crystal, symmetry, method, result
Cu3Sn, I4/mmm, r2SCAN, density of states at the Fermi level with spin-orbit coupling 0.22 per eV per atom
Cu2HfS3, No. 11, r²SCAN+rVV10 shifted to the HSE06 gap, "589 nm refractive index along an indicatrix axis inclined at 33° to a 2.79; nb(589 nm) 3.23; n (λ = 589 nm, E at 41° to c) 3.44"
L12 YPt3, Pm-3m, r2SCAN, imaginary part of the interband dielectric function at 0.5 eV 12; imaginary part of the interband dielectric function at 0.75 eV 16; imaginary part of the interband dielectric function at 1 eV 12; imaginary part of the interband dielectric function at 1.25 eV 13; imaginary part of the interband dielectric function at 1.5 eV 24; imaginary part of the interband dielectric function at 2 eV 21
ameghinite (B3H4NaO7), -, r2SCAN, m*h (23° off [10−1]) 9.8 m₀; m*h (30° off [101]) 38 m₀
C18H20Ag2N4O6S2, No. 2, r²SCAN + spin-orbit coupling, spin splitting of the valence band 0.00 meV; spin-splitting parameter α of the valence band 0.00 eV Å; spin splitting of the conduction band 0.00 meV; CB spin-splitting coefficient α 0.00 eV Å
Ca2RhPt3Al4, P-4m2, r2SCAN, modulus of rigidity (G) 37.4 GPa; tensile modulus 101 GPa; Poisson's ratio 0.36; mass per unit volume 7.90 g/cm^3; bulk modulus 117 GPa; universal anisotropy index A^U 0.21
O12Sc4Ti3, No. 2, r2SCAN, electron effective mass mn* (density of states) 7.3 m₀; CB effective density of states at room temperature 5e+20 cm⁻³; CB1–CB2 separation 0.03 eV; mh* 5.0 m₀; effective hole mass for density of states calculations 8.8 m₀; effective density of states at the valence band edge at room temperature 6.5e+20 cm⁻³
Au9Ca3Zn2, No. 71, r2SCAN, g(EF) 0.34 per eV per atom
IrLi, No. 187, r2SCAN, imaginary part of the interband dielectric function at 0.5 eV 0.65; imaginary part of the interband dielectric function at 0.75 eV 2.9; imaginary part of the interband dielectric function at 1 eV 4.1; imaginary part of the interband dielectric function at 1.25 eV 4.6; imaginary part of the interband dielectric function at 1.5 eV 5.0; imaginary part of the interband dielectric function at 2 eV 11
C14H14N4O6, No. 2, r²SCAN+rVV10, number of electrons in occupied 2p states per N atom 3.7; N 2p-band center vs. VBM (occupied states) -6.02 eV
Bi2ClNdO4, No. 123, r2SCAN, energy spacing of the two uppermost valence bands 0.34 eV
Tl2CS3, C2/c, r²SCAN+rVV10, elastic stiffness C44 6.8 GPa; elastic stiffness C55 9.0 GPa; elastic stiffness C66 14.7 GPa; elastic stiffness C15 -2.1 GPa; elastic stiffness C25 2.8 GPa; elastic stiffness C35 2.6 GPa
Br6SrTh, No. 51, r²SCAN+rVV10, effective hole mass for density of states calculations 2.9 m₀; effective density of states at the valence band edge at room temperature 1.2e+20 cm⁻³; energy spacing of the two uppermost valence bands 0.00 eV
HNi2, No. 164, r2SCAN, Ni 3d partial density of states at the Fermi level per eV per Ni atom 1.58; H 1s partial density of states at the Fermi level per eV per H atom 0.033
As2CaLi4P2Yb2, No. 71, r2SCAN, number of electrons in occupied 5d states per Yb atom 1.9; number of electrons in occupied 4f states per Yb atom 13.8; band center ε_4f − EF of occupied Yb states -0.48 eV; number of electrons in occupied 4s states per As atom 1.5; band center ε_4s − EF of occupied As states -10.68 eV; number of electrons in occupied 4p states per As atom 4.5
LaTaS4, I41/amd, r²SCAN + spin-orbit coupling, spin splitting of the valence band 0.00 meV; spin-splitting parameter α of the valence band 0.00 eV Å; spin splitting of the conduction band 0.00 meV; CB spin-splitting coefficient α 0.00 eV Å
Ba3Fe2O9Rh, No. 164, r²SCAN+U, conduction-band effective mass 1.70 m₀
CaAgRuF6, P42nm, r²SCAN shifted to the HSE06 gap, calculated energy difference ΔE (absorption onset minus band gap) 0.09 eV; direct optical absorption onset E_onset at 10 μm⁻¹ 4.60 eV; direct optical absorption coefficient α at λ = 589 nm 0.00 per μm; ideal PCE at 0.5 μm absorber thickness (direct transitions only) 1.5 %
IrPdSr4, No. 15, r2SCAN, average Bader volume of Sr 25.8 Å^3; average Bader volume of Ir 40.0 Å^3; average Bader volume of Pd 53.3 Å^3
Ca2V(PO4)(P2O7), P21/c, r²SCAN+U, formation energy relative to the convex hull 0.0 meV/atom; mass per unit volume 3.32 g/cm^3
GaPtRh4, No. 65, r2SCAN, imaginary part of the interband dielectric function at 0.5 eV 124; imaginary part of the interband dielectric function at 0.75 eV 107; imaginary part of the interband dielectric function at 1 eV 74; imaginary part of the interband dielectric function at 1.25 eV 65; imaginary part of the interband dielectric function at 1.5 eV 52; imaginary part of the interband dielectric function at 2 eV 28
C13H9ClFNO, No. 9, r²SCAN+rVV10, effective mass mn* for electrons 7° away from the a axis 5.7 m₀; effective electron mass at 7° to the ab-plane normal 7.4 m₀; electron mass parallel to the b-axis 8.3 m₀
GeRh4Zn5, No. 12, r2SCAN, elastic stiffness C46 -1.9 GPa
manganese distannide, No. 70, r2SCAN, magnetization M 0.00 μB/atom